DFT results

Calculations on zircon-type O4PSc (I41/amd) with r²SCAN yield a net spin moment of 0.0 μB/atom.
Calculations on BrCoO3Sr2 (P4/nmm) with PBE yield a net spin moment of 0.0 μB/atom.